crystal & symmetry & case & theory & remark & energy of defect formation with the Fermi level at the gap centre [eV] \\
\hline
CdGeAsP & Cc & lithium-on-cadmium substitution ($\mathrm{Li_{Cd}}$), in the growth regime where the defect forms most readily & r2SCAN with HSE06 band edges & - & 0.47 \\
SrAl$_{2}$GeO$_{6}$ & C2/c & oxygen-site vacancy ($\mathrm{V_{O}}$), 8f position, fractional coordinates 0.14, 0.21, 0.7, synthesis conditions most favouring the defect & r2SCAN with HSE06 band edges & further charges may be stable & 1.32 \\
Ba3SrSb2O9 & P-1 & Sr vacancy, site 1b at 0 0 0.5, in the growth that favours it most & r2SCAN with HSE06 band edges & - & 0.95 \\
YSF & P63/mmc & F vacancy, site 2d at 1/3 2/3 0.75, in the growth that favours it most & r2SCAN with HSE06 band edges & The perfect crystal gains by a distortion that a defect or a carrier set off in another calculation, so it is probably unstable at 0 K, and these numbers are for the undistorted form & -1.74 \\